We ran rev-vdW-DF2 on rhombohedral PbSnCSe [R3m] and found that its lattice constant a is 3.700 Å, its lattice constant c is 26.20 Å, its density is 6.686 g/cm³ and its mean distance to the nearest neighbour is 2.465 Å.

We ran DFT (PBEsol) on orthorhombic Cs2HgGeCl6 [Amm2] (+0.75% [001] uniaxial strain) and found that its lattice constant a is 10.45 Å, its lattice constant b is 7.457 Å, its lattice constant c is 7.560 Å, its density is 4.240 g/cm³, its mean distance to the nearest neighbour is 2.764 Å and its shortest distance from Cl to its first shell of neighbours is 2.389 Å.

When rhombohedral Li2BiNbO6 [R3] ((0001)-plane biaxial strain: -1%) is calculated with DFT (PBEsol), the lattice constant a is 5.169 Å, the lattice constant c is 14.10 Å, the density is 6.285 g/cm³, the mean distance to the nearest neighbour is 1.959 Å, the shortest distance from Nb to its first shell of neighbours is 1.924 Å and the longest distance from Nb to its first shell of neighbours is 2.043 Å.

We ran rev-vdW-DF2 on Ga2NCl [P-6m2] (at 8 GPa) and found that its lattice constant a is 3.178 Å, its lattice constant c is 15.23 Å, its density is 4.710 g/cm³, its mean distance to the nearest neighbour is 2.199 Å, its shortest distance from Cl to its first shell of neighbours is 2.560 Å and its longest distance from Cl to its first shell of neighbours is 2.560 Å.

When HfZr2Ti2N5 [C2/m] is calculated with DFT (PBE), the lattice constant a is 9.965 Å, the lattice constant b is 4.474 Å, the lattice constant c is 7.049 Å, the density is 7.858 g/cm³, the mean distance to the nearest neighbour is 2.189 Å and the β of the conventional cell is 134.9 °.

We ran DFT (r2SCAN) on tetragonal RbScTi2O6 [I-42m] (external pressure of 5 GPa) and found that its lattice constant a is 5.324 Å, its lattice constant c is 7.820 Å, its density is 4.826 g/cm³, its mean distance to the nearest neighbour is 2.051 Å, its shortest distance from O to its first shell of neighbours is 1.955 Å and its longest distance from O to its first shell of neighbours is 2.143 Å.

When tetragonal HfGeO4 [P-4m2] (external pressure of 20 GPa) is calculated with DFT (PBE), the lattice constant a is 3.365 Å, the lattice constant c is 5.169 Å and the density is 8.940 g/cm³.

When orthorhombic NiCuAl2 [Imm2] is calculated with DFT (PBE), the lattice constant a is 2.774 Å, the lattice constant b is 7.869 Å, the lattice constant c is 4.811 Å, the density is 5.572 g/cm³ and the mean distance to the nearest neighbour is 2.508 Å.

We ran DFT (PBEsol) on W4Mo [R-3m] (-1% biaxial strain in the (0001) plane) and found that its lattice constant a is 4.408 Å, its lattice constant c is 13.77 Å, its density is 17.88 g/cm³, its mean distance to the nearest neighbour is 2.705 Å, its shortest distance from W to its first shell of neighbours is 2.705 Å and its longest distance from W to its first shell of neighbours is 2.756 Å.

Experimentally, Pb2O3 (P21/c) has a density of 10.05 g/cm³ (monoclinic). When Pb2O3 [P21/c] is calculated with DFT (r2SCAN), the lattice constant a is 7.605 Å, the lattice constant b is 5.683 Å, the lattice constant c is 7.870 Å, the density is 9.809 g/cm³, the mean distance to the nearest neighbour is 2.188 Å and the β of the conventional cell is 113.0 °.

When tetragonal Fe2Co2PtNi3 [P4mm] is calculated with DFT (PBE), the lattice constant a is 3.629 Å, the lattice constant c is 7.173 Å, the density is 10.56 g/cm³ and the mean distance to the nearest neighbour is 2.506 Å.

We ran DFT (PBE) on tetragonal Pd5B [I4/mmm] (+1.2% [110] uniaxial strain) and found that its lattice constant a is 3.134 Å, its lattice constant c is 17.53 Å, its density is 10.47 g/cm³, its mean distance to the nearest neighbour is 2.260 Å, its shortest distance from B to its first shell of neighbours is 1.970 Å and its longest distance from B to its first shell of neighbours is 2.228 Å.

We ran DFT (PBEsol) on Pt3IrGe2Si2 [Pm] (-1.5% biaxial strain in the (010) plane) and found that its lattice constant a is 5.505 Å, its lattice constant b is 3.696 Å, its lattice constant c is 5.937 Å, its density is 13.46 g/cm³, its mean distance to the nearest neighbour is 2.433 Å and its shortest distance from Ir to its first shell of neighbours is 2.393 Å.

When monoclinic Hf2Zr3MoN6 [Cm] ((100)-plane biaxial strain: -0.75%) is calculated with DFT (PBE), the lattice constant a is 12.33 Å, the lattice constant b is 3.098 Å, the lattice constant c is 7.663 Å, the density is 9.751 g/cm³, the mean distance to the nearest neighbour is 2.232 Å and the shortest distance from Hf to its first shell of neighbours is 2.227 Å.

We ran DFT (PBE) on hexagonal V7Os6C8 [P6/m] and found that its lattice constant a is 9.329 Å and its lattice constant c is 2.863 Å.

We ran PBE+D3(BJ) on hexagonal NbSeTe [P-6m2] (P-6m2-ordered, unlike-pair fraction 30%) and found that its lattice constant a is 3.486 Å, its lattice constant c is 26.21 Å, its density is 7.212 g/cm³ and its mean distance to the nearest neighbour is 2.689 Å.

We ran DFT (PBEsol) on ZrTiSiGe [Pmm2] (-3% uniaxial strain along [100]) and found that its lattice constant a is 3.655 Å, its lattice constant b is 3.888 Å, its lattice constant c is 4.610 Å, its density is 6.078 g/cm³, its mean distance to the nearest neighbour is 2.673 Å and its shortest distance from Ge to its first shell of neighbours is 2.670 Å.

When Sr2TaSnO6 [P4/mmm] is calculated with DFT (LDA), the lattice constant a is 5.736 Å, the lattice constant c is 4.024 Å, the density is 7.159 g/cm³ and the mean distance to the nearest neighbour is 2.169 Å.

When rhombohedral ordered PbS0.25Se0.5Te0.25 [R3m] ((0001)-plane biaxial strain: +1%) is calculated with DFT (PBE), the lattice constant a is 4.463 Å, the lattice constant c is 42.88 Å, the density is 7.720 g/cm³, the mean distance to the nearest neighbour is 3.107 Å, the shortest distance from Se to its first shell of neighbours is 3.112 Å and the longest distance from Se to its first shell of neighbours is 3.131 Å.

We ran PBE+D3(BJ) on Ti2VS2Se4 [P3m1] (-0.75% uniaxial strain along [1-100]) and found that its lattice constant a is 3.373 Å, its lattice constant c is 17.31 Å, its density is 5.106 g/cm³, its mean distance to the nearest neighbour is 2.457 Å, its shortest distance from Ti to its first shell of neighbours is 2.391 Å and its longest distance from Ti to its first shell of neighbours is 2.545 Å.

When cubic ordered IrAl0.25Ga0.75 [Im-3m] is calculated with DFT (PBEsol), the lattice constant a is 6.021 Å, the density is 15.29 g/cm³ and the mean distance to the nearest neighbour is 2.607 Å.

We ran DFT (r2SCAN) on trigonal Sr4Nb2O9 [P-3m1] and found that its lattice constant a is 5.781 Å, its lattice constant c is 7.968 Å, its density is 4.898 g/cm³ and its mean distance to the nearest neighbour is 2.124 Å.

When tetragonal ordered Sn0.5Ge0.5O2 [P-421m] is calculated with DFT (PBEsol), the lattice constant a is 4.598 Å, the lattice constant c is 6.109 Å, the density is 6.566 g/cm³ and the mean distance to the nearest neighbour is 1.926 Å.

We ran DFT (PBE) on monoclinic GeSi2O6 [C2] (-2% [001] uniaxial strain) and found that its lattice constant a is 8.862 Å, its lattice constant b is 5.015 Å, its lattice constant c is 5.461 Å, its density is 3.076 g/cm³, its mean distance to the nearest neighbour is 1.644 Å and its shortest distance from Ge to its first shell of neighbours is 1.753 Å.